formula; symmetry; system; functional; surface energy [J m⁻²]
intermetallic NbW (100); Cmmm, No. 65; 6.4 Å thick film; GGA-PBEsol; 3.78
Ba₂LaTaO₆ (barium lanthanum tantalum oxide); C2/m, No. 12; (010)-oriented surface, 9.1 Å thick film; GGA-PBE; 1.20
intermetallic TaWMo (110); Fmm2, No. 42; 6.6 Å thick film; PET-OMat-S (machine-learned potential); 3.11
HgTe; F-43m; (110) surface, 9.2 Å film; PET-OMat-S (machine-learned potential); 0.09